compound; case; theory; remark; lowest maj.-spin Mo d-level centroid in the CB, E − E_VBM [eV]; minimum energy of the lowest spin-majority Mo d level in the CB, measured from the valence band maximum [eV]; top of the lowest majority-spin Mo d level in the conduction band above the valence band edge [eV]; occupied fraction of the lowest Mo d-derived majority-spin level inside the conduction band [%]; Mo weight of the lowest majority-spin Mo d level in the conduction band [%]
MgZnO2 (Pmc2₁) with 12.5% Mo substitution for Zn (2.6×10²¹ cm⁻³); ordered alloy, neutral dopants (periodic supercell), pristine r2SCAN lattice, site symmetry Cs, spin-orbit coupling excluded; TASK on r2SCAN geometries; "not checked against measurements; the host is distorted throughout the cell; another form is close in energy, and other methods may prefer it; the valence band edge is ill-defined"; 3.82; 3.77; 3.86; 0.0; 72